Within PBEsol on r2SCAN geometries, Cl on O's site (2.3 Å into the amorphous HfO2 from the electrode's outer plane; nearest its centre are Cl at 0.0 Å, Ti at 2.4 Å and Hf at 2.8 Å) in a stack of TiN(001)/a-HfO2/TiN(001) stack with 5.2 extra O atoms per nm² (remark: atoms' shifts narrowly missed their lab check; one small model of the interface; the stack has a lower, rebuilt form) is found to have an initial-state Ti 2p binding energy shift due to the defect, for a single atom 2.4 Å from the defect centre of 0.13 eV, an initial-state Hf 4f binding energy shift due to the defect, for a single atom 2.8 Å from the defect centre of 0.00 eV, an initial-state O 1s binding energy shift due to the defect, for a single atom 2.8 Å from the defect centre of 0.01 eV, an initial-state O 1s binding energy shift due to the defect, for a single atom 2.9 Å from the defect centre of 0.10 eV, an initial-state Hf 4f binding energy shift due to the defect, for a single atom 3.0 Å from the defect centre of 0.17 eV and a defect-induced chemical shift of the oxygen 1s binding energy (initial state, one atom, lower-valued of 2 environments at 3.0 Å from the defect centre) of 0.03 eV.